{"compound": "Pt₃Se₄Te₂", "space_group": "No. 12", "system": "under 1 GPa pressure", "method": "GGA-PBEsol", "remark": "doubtful", "density of states within about 0.2 eV of the Fermi energy [states/eV per atom]": 0.312}
{"compound": "Ta₂Mo₃Co₃", "space_group": "No. 38", "system": "under 9 GPa pressure", "method": "GGA-PBE", "lattice constant a [Å]": 4.329, "b [Å]": 5.156, "c [Å]": 10.01, "density [g/cc]": 12.28, "average nearest-neighbour interatomic distance [Å]": 2.554, "d_min(Ta–first shell) [Å]": 2.545}
{"compound": "vacancy-ordered double perovskite Rb₂HfCl₆", "method": "HSE06@PBE", "calculated band-gap energy [eV]": 5.7}
{"compound": "PtPd₃SiGe₃", "space_group": "No. 6", "method": "SevenNet-l3i5 (machine-learned potential)", "lowest zone-centre optic mode frequency (negative when imaginary) [1/cm]": 53.65}